First-principles data

We ran PBE+D3(BJ) on Te2Se [C2] and found that its ΔH_mix from the P3121 end members Se and Te is -25.83 meV atom⁻¹.

When TeSe2 [C2] is calculated with LDA (remark: doubtful: it relaxed to a cell whose proportions differ from the given one's by over 8%), the ΔH_mix from the P3121 end members Se and Te is -9.697 meV atom⁻¹.